## As2BaPdZn in C2/m, no. 12, biaxial ε_∥ = +0.8%, (001) plane
PBE results
cell length a: 13.12 Å
b-axis length: 4.329 Å
length of lattice vector c: 8.611 Å
ρ: 6.637 g cm⁻³
mean nearest-neighbour (NN) spacing: 2.737 Å
shortest As–X distance (X in the first shell): 2.543 Å

## AsIn3Sb2 in I4/mmm, no. 139, biaxial ε_∥ = -1.5%, (001) plane
PBE results
cell length a: 4.194 Å
length of lattice vector c: 18.21 Å
ρ: 6.875 g cm⁻³
mean nearest-neighbour (NN) spacing: 2.904 Å
shortest In–X distance (X in the first shell): 2.835 Å
d_max from In to its first coordination shell: 3.183 Å

## CdFeTe2 in P-4m2, no. 115, biaxial ε_∥ = +1%, (001) plane
PBE results
cell length a: 4.510 Å
length of lattice vector c: 6.215 Å
ρ: 5.564 g cm⁻³
mean nearest-neighbour (NN) spacing: 2.683 Å
shortest Te–X distance (X in the first shell): 2.623 Å
d_max from Te to its first coordination shell: 2.865 Å

## Pb3S2Se in P-3m1, no. 164, -0.75% [11-20] uniaxial strain
PBEsol results
cell length a: 4.216 Å
length of lattice vector c: 20.75 Å
ρ: 7.986 g cm⁻³
mean nearest-neighbour (NN) spacing: 2.972 Å
shortest Pb–X distance (X in the first shell): 2.950 Å
d_max from Pb to its first coordination shell: 3.036 Å

## BaTi2O5 (barium dititanate) in C2/m, no. 12, biaxial ε_∥ = +3%, (001) plane
PBE results
cell length a: 17.55 Å
b-axis length: 4.023 Å
length of lattice vector c: 9.343 Å
ρ: 4.871 g cm⁻³
mean nearest-neighbour (NN) spacing: 2.004 Å
shortest O–X distance (X in the first shell): 1.733 Å
observed: unstrained BaTi2O5 (monoclinic, C2): density 5.2 g/cm³ (single crystal)

## As2Se3, sheet
LDA results
cell length a: 3.688 Å
b-axis length: 9.245 Å
mean nearest-neighbour (NN) spacing: 2.502 Å
geometric thickness (center to center of the outermost atoms): 5.642 Å
shortest Se–X distance (X in the first shell): 2.421 Å
d_max from Se to its first coordination shell: 2.974 Å

## In7Ni4Sb in R3m, no. 160, biaxial ε_∥ = +1.2%, (0001) plane
PBE results
cell length a: 4.453 Å
length of lattice vector c: 43.04 Å
ρ: 7.820 g cm⁻³
mean nearest-neighbour (NN) spacing: 2.673 Å
shortest Sb–X distance (X in the first shell): 2.628 Å
d_max from Sb to its first coordination shell: 2.702 Å

## InGa3TeSe3 in P3m1, -2.4% biaxial strain in the (0001) plane
PBE+D3(BJ) results
cell length a: 3.823 Å
length of lattice vector c: 16.53 Å
ρ: 5.463 g cm⁻³
mean nearest-neighbour (NN) spacing: 2.540 Å
shortest Se–X distance (X in the first shell): 2.490 Å
d_max from Se to its first coordination shell: 2.618 Å

## Ba3Si6N4O9 in P3
PBEsol results
cell length a: 7.279 Å
length of lattice vector c: 6.767 Å
ρ: 4.175 g cm⁻³
mean nearest-neighbour (NN) spacing: 1.793 Å
shortest Ba–X distance (X in the first shell): 2.689 Å
d_max from Ba to its first coordination shell: 3.141 Å

## ScTaO4 (scandium tantalate) in Cmc21, no. 36, external pressure of 15 GPa
PBEsol results
cell length a: 3.690 Å
b-axis length: 14.62 Å
length of lattice vector c: 4.998 Å
ρ: 7.139 g cm⁻³
mean nearest-neighbour (NN) spacing: 1.921 Å
shortest O–X distance (X in the first shell): 1.846 Å

## HfZrN2 in R-3m, -0.75% biaxial strain in the (0001) plane
PBEsol results
cell length a: 3.168 Å
length of lattice vector c: 15.84 Å
ρ: 10.77 g cm⁻³
mean nearest-neighbour (NN) spacing: 2.239 Å
shortest N–X distance (X in the first shell): 2.223 Å
d_max from N to its first coordination shell: 2.289 Å

## HfMg2O6Si in R3, no. 146, -1.2% [0001] uniaxial strain
PBE results
cell length a: 5.100 Å
length of lattice vector c: 13.51 Å
ρ: 5.750 g cm⁻³
mean nearest-neighbour (NN) spacing: 1.892 Å
shortest O–X distance (X in the first shell): 1.788 Å
d_max from O to its first coordination shell: 2.169 Å

## GaIn2S2Se2 in P3m1, no. 156, external pressure of 4 GPa
r2SCAN+D3(BJ) results
cell length a: 3.877 Å
length of lattice vector c: 12.64 Å
ρ: 5.263 g cm⁻³
mean nearest-neighbour (NN) spacing: 2.447 Å
shortest In–X distance (X in the first shell): 2.490 Å
d_max from In to its first coordination shell: 2.744 Å

## Pb4SnSeTe4 in R3m
PBE results
cell length a: 4.571 Å
length of lattice vector c: 56.05 Å
ρ: 7.548 g cm⁻³
mean nearest-neighbour (NN) spacing: 3.201 Å

## As4OSe in Pc, no. 7, external pressure of 3 GPa
rev-vdW-DF2 results
cell length a: 6.102 Å
b-axis length: 10.50 Å
length of lattice vector c: 3.738 Å
ρ: 5.745 g cm⁻³
mean nearest-neighbour (NN) spacing: 2.280 Å
shortest O–X distance (X in the first shell): 1.733 Å

## Sb2Te3 (antimony(III) telluride), 2D form
PBEsol results
cell length a: 4.224 Å
mean nearest-neighbour (NN) spacing: 3.005 Å
geometric thickness (center to center of the outermost atoms): 7.334 Å
shortest Sb–X distance (X in the first shell): 2.973 Å
d_max from Sb to its first coordination shell: 3.133 Å